{"formula": "Fe2SrP4", "sg": "I4/mmm", "case": "Zn replacing Fe (Zn(Fe)), 1 in 8", "xc": "PBEsol", "DOS within ~0.4 eV of E_F [states/eV per atom]": 0.567, "spin polarization P close to the Fermi level [%]": -0.93, "net spin magnetization integrated over the cell [μ_B]": 0.412, "max. atomic spin moment m_s [μ_B]": 0.115}
{"formula": "Ni3Fe2Mn(100) slab", "sg": "C2/m", "case": "11.1 Å film", "xc": "r²SCAN+rVV10", "remark": "doubtful: it includes the strain energy of another functional's geometry", "surface energy [J m⁻²]": 2.57}
{"formula": "Rh (rhodium)", "xc": "r²SCAN+rVV10", "DOS within ~0.4 eV of E_F [states/eV per atom]": 1.367}
{"formula": "Mn3V2PtC2", "sg": "Cm", "xc": "LDA", "net magnetization [μ_B/atom]": 0.41}